{"compound": "ZrGe", "space_group": "Pnma", "method": "TM", "remark": "doubtful: it includes the strain energy of another functional's geometry", "energy of formation [eV/atom]": -0.97}
{"compound": "monoclinic Y2O3", "space_group": "C2/m", "system": "+1.12% shear strain between [100] and [010]", "method": "hybrid DFT (HSE06)", "calculated band gap [eV]": 5.60, "lab value": "unstrained Y2O3 (Ia-3): band gap = 5.6 eV (approximate value)"}
{"compound": "ordered Mg0.75Zn0.25O", "space_group": "Pm", "method": "r2SCAN+D3(BJ)-ATM", "volume [Å³/atom]": 11.7}
{"compound": "LiSrBi", "space_group": "P63/mmc", "method": "hybrid DFT (HSE06)", "calculated band gap [eV]": 1.18}
{"compound": "Zn8AgAu", "space_group": "P2/m", "method": "hybrid DFT (HSE06)", "energy of formation [eV/atom]": -0.03}
{"compound": "Ca3MoO6", "space_group": "R-3", "method": "r2SCAN+rVV10", "calculated smallest direct gap [eV]": 2.990}
{"compound": "Mg2Zn3CdS2Se4", "space_group": "P1", "method": "hybrid DFT (HSE06)", "remark": "without LO-TO splitting", "top optical phonon [cm-1]": 346}
{"compound": "InAu2Sb", "space_group": "R-3m", "system": "under uniaxial strain of +1.6% in the [1-100] direction", "method": "DFT (r2SCAN)", "lattice constant a [Å]": 4.220, "lattice constant c [Å]": 18.09, "density [g/cm³]": 11.44, "mean distance to the nearest neighbour [Å]": 2.846, "shortest distance from Sb to its first shell of neighbours [Å]": 2.851, "longest distance from Sb to its first shell of neighbours [Å]": 2.856}
{"compound": "SrH2SeS", "space_group": "P3m1", "method": "DFT (LDA)", "volume [Å³/atom]": 21.0}
{"compound": "CaMg2CdO4", "space_group": "Cmmm", "method": "DFT-PBEsol", "static permittivity": 31.6}
{"compound": "AlBAs2", "space_group": "R3m", "system": "[1-100] axis strained by -3%, remaining dimensions unchanged", "method": "TASK", "calculated smallest direct gap [eV]": 1.205}
{"compound": "Sr2AgAuCu2Si4", "space_group": "C222", "method": "r2SCAN+rVV10", "volume [Å³/atom]": 18.5}